Computed values

According to r2SCAN, K2Ni2US4 (space group C2/m, No. 12) has a V/N of 21.3 A^3/atom.
According to r2SCAN, the 193Ir nuclear gamma resonance (NGR) spectrum of Mg3IrSn3 (space group P63/mmc, No. 194) has an Ir Mössbauer isomer shift with respect to iridium metal of 0.03 mm/s.